First-principles data

r²SCAN-D4//ωB97X-D3(BJ) run on dissociative ionization of gaseous ZrF3Cl into ZrF3 + Cl⁺ + 2 e⁻ by electron impact (remark: not checked against measurements) finished: thermochemical threshold Eth(0 K) = 18.15 eV